Simulation summary

ordered As2S1.5Se1.5 (space group Cm, #8), free-standing 2D crystal, 1 monolayer / PBE+D3(BJ) / E_f: -0.07 eV/atom
FeSe, phosphorus substitutional on selenium in a sheet, x_P = 5.56% / GGA-PBEsol (remark: doubtful) / work function Φ: 4.40 eV
HgRu2Si (space group P4/mmm, #123), neutral missing ruthenium atom, 32 atoms per supercell / GGA-PBEsol / average outward movement of the atoms coordinating the defect site: -0.026 Å / largest displacement of a host atom: 0.116 Å
Sr4Se3S (space group Pm-3m) / GGA-PBE / hole conductivity effective mass (directional harmonic mean): 0.448 m₀ / Hill-averaged shear modulus GH: 28.33 GPa / VRH-averaged elastic modulus E: 69.68 GPa / highest zone-center phonon frequency of the computed cell: 158.3 cm-1 / mixing enthalpy with respect to Fm-3m SrS and Fm-3m SrSe: 10.37 meV atom⁻¹ / Hill-averaged Poisson ratio: 0.230
Mo3Ag2 (space group C2/m), (100) surface, 6.8 Å film / r²SCAN / DOS within ~0.2 eV of EF: 0.963 states/eV per atom
ordered Zr0.2Ti0.8N(001) (space group I4/m, #87), t_film = 8.6 Å / r²SCAN / DOS within ~0.2 eV of EF: 0.452 states/eV per atom
SnSSe (space group P63mc, #186) / optB86b-vdW / calculated Eg (direct): 0.865 eV
ordered PtSe0.25S1.75, neutral missing platinum atom (next to 6 S) in a sheet, 36 atoms per supercell / GGA-PBEsol (remark: doubtful) / EA: 5.93 eV